compound	symmetry	system	method	remark	result
trigonal Cu-Al compound Cu<sub>2</sub>Al<sub>3</sub>	P-3m1, #164	self-supporting film (orientation (11-20), thickness 1.23 nm), 6-layer slab at 300 K, current in the [0001] direction	RPBE on rescaled r2SCAN geometries	not checked against measurements	ballistic conductance per width (Fermi level shifted by -0.2 eV) 8.45 G₀/nm; ballistic conductance per width (Fermi level shifted by -0.1 eV) 8.25 G₀/nm; ballistic conductance per width (Fermi level shifted by +0.1 eV) 8.62 G₀/nm; ballistic conductance per width (Fermi level shifted by +0.2 eV) 8.76 G₀/nm
tetragonal WSi<sub>2</sub> (tungsten silicide)	I4/mmm, #139	self-supporting film (orientation (110), thickness 1.14 nm), 5 atomic layers thick, top surface covered by an ordered hydrogen overlayer at 5.6 atoms nm⁻², T = 300 K, current ∥ [1-1-1]	r2SCAN	not checked against measurements	ballistic conductance per width (Fermi level shifted by -0.2 eV) 8.52 G₀/nm; ballistic conductance per width (Fermi level shifted by -0.1 eV) 7.25 G₀/nm; ballistic conductance per width (Fermi level shifted by +0.1 eV) 5.68 G₀/nm; ballistic conductance per width (Fermi level shifted by +0.2 eV) 5.32 G₀/nm
Ta2Si	I4/mcm	free-standing 1.6 nm thick (110) film, 15 atomic layers, both faces Ta-terminated and cut 0.75 Å above the next Si layer, 300 K, current along [001]	PBEsol on rescaled r2SCAN geometries	not checked against measurements	ballistic conductance per width 13.0 G₀/nm; ballistic conductance per cross-sectional area 0.633 ×10¹⁵ S/m²; ratio to the bulk's ballistic conductance per area 1.26; ratio to the bulk's conductivity (at the same constant relaxation time) 1.08
cubic Pt-Al compound PtAl	P2<sub>1</sub>3, #198	self-supporting film (orientation (100), thickness 0.73 nm), 6-atomic-layer slab, both sides Al/Pt-terminated and cleaved 0.92 Å above the next Al/Pt plane, top side covered by an ordered F overlayer (4.2 atoms nm⁻²), at 300 K, current parallel to the less conductive in-plane <100> axis	RPBE on rescaled r2SCAN geometries	not checked against measurements	ballistic conductance per width 3.52 G₀/nm; ballistic conductance per cross-sectional area 0.368 ×10¹⁵ S/m²; ratio to the bulk's ballistic conductance per area 1.59; ratio to the bulk's conductivity (at the same constant relaxation time) 1.45; ratio to the clean film's ballistic conductance (along the same crystal direction) 0.752